the reaction SiHCl3* → SiCl3* + H* on Si-terminated NbSi2(10-12) precovered with 16.3 F per nm² (1.53 nm² cell) was studied in r²SCAN+rVV10//rev-vdW-DF2 (remark: the same calculation in rev-vdW-DF2 missed its lab check on clean surfaces' barriers; the surface itself rearranges; the layer has a lower arrangement that the search missed; the barrier may be too high, as the path starts above the reactants' lowest state; the layer rearranges into a higher form than its reference, and a lower one may exist; may include a further rebuilding of the surface), where its activation barrier from the adsorbed reactant equals 3.49 eV.

the reaction Ru(cod)(CO)3* → Ru(CO)3* + cod* on Ru(0001) precovered with 7.5 NH per nm² (1.59 nm² cell, cod: 1,5-cyclooctadiene) was studied in RPBE//rev-vdW-DF2 (remark: it may split as it lands; the layer has a lower arrangement that the search missed; only an estimate, as no saddle converged; the reactant is unbound in this method, so this means little), where its activation barrier from the adsorbed reactant equals 1.10 eV.